formula  case  method  remark  metastable (4+/3+) transition level above the valence band [eV]  metastable (4+/3+) transition level below the conduction band [eV]
monoclinic hafnia  C substitutional on O complexed with a Ca substitutional on Hf  HSE06  the host may rearrange around C_O–Ca_Hf(+4)  3.11  2.58